Calculated properties

With DFT-HSE06, we obtain for NiAgIr6 (P4/mmm, tetragonal) a volume of 14 Å³/atom. With LAK, we obtain for SnSbO4 (I-4m2, tetragonal) (at the lattice parameters of SnBiO4) a calculated band gap of 0.0 eV. Calculations on PbGe11 (C222, orthorhombic) with SevenNet-0 (machine-learned potential) yield a shear modulus (Hill average) of 10.47 GPa, a Young's modulus (Hill average) of 29.03 GPa, a Poisson's ratio (Hill average) of 0.386, a longitudinal speed of sound in a polycrystal of 3.220 km/s, a transverse speed of sound in a polycrystal of 1.389 km/s and an elastic Debye temperature of 158.4 K. With MACE-MPA-0 (machine-learned potential), we obtain for Mg4CdSnS6 (P2/m, monoclinic) a bulk modulus of 67 GPa.